First-principles data

IrY₆I₁₀ (P1̄), (011) facet, outermost layer I, subsurface I (out of YI), I, Y (out of YI), Y and Y | r2SCAN+rVV10 | tensile surface stress averaged over directions: 0.0 N/m